According to r²SCAN+rVV10, SiCaON glass (37.3 at.% Si, 2 at.% Ca, 29.2 at.% O and 31.6 at.% N) (remark: a learned potential made the glass) has an electronic dielectric constant of 3.23 and a static dielectric constant of 6.98.

According to r²SCAN+rVV10, amorphous Al61Mg17B14Si8 oxide (remark: a learned potential made the glass) has an electronic dielectric constant of 2.65 and a static dielectric constant of 7.51.

At the r²SCAN+rVV10 level, hafnium zirconium tantalum aluminum oxide glass (Hf₀.₅₂Zr₀.₂₄Ta₀.₁₅Al₀.₀₉O₂.₀₃) (remark: a learned potential made the glass) shows an electronic dielectric constant of 4.42 and a static dielectric constant of 21.8.

At the r²SCAN+rVV10 level, As-Se-Sb glass (38 at.% Se and 14 at.% Sb, balance As) (remark: a learned potential made the glass) shows an electronic dielectric constant of 11.0 and a static dielectric constant of 19.0.

At the r²SCAN+rVV10 level, indium aluminum zinc oxide glass (In₀.₅₆Al₀.₂₄Zn₀.₂O₁.₄) (remark: a learned potential made the glass) shows an electronic dielectric constant of 4.00 and a static dielectric constant of 14.4.

At the r²SCAN+rVV10 level, indium gallium tin hafnium oxide glass (In₀.₅₃Ga₀.₂₈Sn₀.₁₂Hf₀.₀₇O₁.₅₉₅) (remark: a learned potential made the glass) shows an electronic dielectric constant of 4.21 and a static dielectric constant of 15.2.

At the r²SCAN+rVV10 level, amorphous Al60Si22Ti18 oxide (remark: a learned potential made the glass) shows an electronic dielectric constant of 3.03 and a static dielectric constant of 9.35.

At the r²SCAN+rVV10 level, melt-quenched amorphous (Al2O3)0.446(B2O3)0.207(SiO2)0.264(SrO)0.083 (remark: a learned potential made the glass) shows an electronic dielectric constant of 2.53 and a static dielectric constant of 6.67.

At the r²SCAN+rVV10 level, boron aluminum phosphorus silicon oxide glass (B₀.₄₈Al₀.₂₉P₀.₁₄Si₀.₀₉O₁.₆₈₅) (remark: a learned potential made the glass) shows an electronic dielectric constant of 2.24 and a static dielectric constant of 4.55.

According to r²SCAN+rVV10, SiYON glass (30.5 at.% Si, 9.1 at.% Y, 32 at.% O and 28.4 at.% N) (remark: a learned potential made the glass) has an electronic dielectric constant of 3.53 and a static dielectric constant of 9.78.

According to r²SCAN+rVV10, hafnium lanthanum aluminum yttrium oxide glass (Hf₀.₃₃La₀.₂₆Al₀.₂₄Y₀.₁₇O₁.₆₆₅) (remark: a learned potential made the glass) has an electronic dielectric constant of 3.90 and a static dielectric constant of 18.8.

At the r²SCAN+rVV10 level, zinc gallium tungsten oxide glass (Zn₀.₆Ga₀.₂W₀.₂O₁.₅) (remark: a learned potential made the glass) shows an electronic dielectric constant of 3.97 and a static dielectric constant of 14.9.

At the r²SCAN+rVV10 level, amorphous In50Si30Zn20 oxide (remark: a learned potential made the glass) shows an electronic dielectric constant of 3.53 and a static dielectric constant of 12.3.

At the r²SCAN+rVV10 level, SiAlBON glass (27 at.% Si, 7 at.% Al, 7 at.% B, 27.2 at.% O and 31.9 at.% N) (remark: a learned potential made the glass) shows an electronic dielectric constant of 3.23 and a static dielectric constant of 6.80.

At the r²SCAN+rVV10 level, amorphous Ge21Sn15Se64 (remark: a learned potential made the glass) shows an electronic dielectric constant of 7.91 and a static dielectric constant of 14.4.

According to r²SCAN+rVV10, amorphous Ge43Se57 (remark: a learned potential made the glass) has an electronic dielectric constant of 9.17 and a static dielectric constant of 17.6.

According to r²SCAN+rVV10, amorphous Sn71Al29 oxide (remark: a learned potential made the glass) has an electronic dielectric constant of 3.95 and a static dielectric constant of 13.9.

At the r²SCAN+rVV10 level, Se-As-Ge glass (31 at.% As and 25 at.% Ge, balance Se) (remark: a learned potential made the glass) shows an electronic dielectric constant of 9.42 and a static dielectric constant of 13.8.

According to r²SCAN+rVV10, tantalum lead niobium oxide glass (Ta₀.₅₈Pb₀.₃₆Nb₀.₀₆O₁.₉₆) (remark: a learned potential made the glass) has an electronic dielectric constant of 4.49 and a static dielectric constant of 22.1.

According to r²SCAN+rVV10, tantalum hafnium titanium germanium oxide glass (Ta₀.₃₁Hf₀.₂₈Ti₀.₂₁Ge₀.₂O₂.₁₅₅) (remark: a learned potential made the glass) has an electronic dielectric constant of 4.09 and a static dielectric constant of 15.6.

According to r²SCAN+rVV10, Ge-Zr-O glass (cation ratio Ge:Zr = 70:30) (remark: a learned potential made the glass) has an electronic dielectric constant of 3.33 and a static dielectric constant of 10.1.

According to r²SCAN+rVV10, Se-As-Te glass (31 at.% As and 17 at.% Te, balance Se) (remark: a learned potential made the glass) has an electronic dielectric constant of 10.4 and a static dielectric constant of 16.9.

At the r²SCAN+rVV10 level, IGZO glass (Zn:Ga:In = 67:25:8) (remark: a learned potential made the glass) shows an electronic dielectric constant of 4.05 and a static dielectric constant of 13.2.

According to r²SCAN+rVV10, amorphous Hf67Ti23Nb10 oxide (remark: a learned potential made the glass) has an electronic dielectric constant of 4.61 and a static dielectric constant of 21.2.

According to r²SCAN+rVV10, amorphous Si55Ca37Ti8 oxide (remark: a learned potential made the glass) has an electronic dielectric constant of 2.69 and a static dielectric constant of 8.46.

At the r²SCAN+rVV10 level, ITO glass (Sn:In = 53:47) (remark: a learned potential made the glass) shows an electronic dielectric constant of 4.34 and a static dielectric constant of 15.0.

At the r²SCAN+rVV10 level, amorphous Ga61In15Zn13Si11 oxide (remark: a learned potential made the glass) shows an electronic dielectric constant of 3.53 and a static dielectric constant of 11.1.

According to r²SCAN+rVV10, aluminum magnesium oxide glass (Al₀.₇₆Mg₀.₂₄O₁.₃₈) (remark: a learned potential made the glass) has an electronic dielectric constant of 2.77 and a static dielectric constant of 8.49.

According to r²SCAN+rVV10, amorphous Ge18In16Se37S29 (remark: a learned potential made the glass) has an electronic dielectric constant of 6.38 and a static dielectric constant of 12.8.

According to r²SCAN+rVV10, amorphous Ti92La8 oxide (remark: a learned potential made the glass) has an electronic dielectric constant of 5.46 and a static dielectric constant of 33.1.

At the r²SCAN+rVV10 level, amorphous Ta48Hf26La15Nb11 oxide (remark: a learned potential made the glass) shows an electronic dielectric constant of 4.35 and a static dielectric constant of 20.6.

According to r²SCAN+rVV10, tin gallium oxide glass (Sn₀.₇₂Ga₀.₂₈O₁.₈₆) (remark: a learned potential made the glass) has an electronic dielectric constant of 4.17 and a static dielectric constant of 14.7.